Within a mean-field microkinetic model on rev-vdW-DF2 (worse than guessing on published processes), thermal ALD of Ru on Ru(0001) from RuO4, then (CH3)2NNH2 (doses: 10 Pa for 2 s then 100 Pa for 10 s, with 5 s purges) (remark: this model missed its lab check; no growth of Ru, with solid RuO2 favoured; that may be false, as this functional puts deposition too far uphill) is found to have a net Ru GPC at 100 °C of 0.00 atoms/nm², a net Ru GPC at 200 °C of 0.00 atoms/nm², a net Ru GPC at 300 °C of 0.00 atoms/nm² and a net Ru GPC at 400 °C of 0.00 atoms/nm².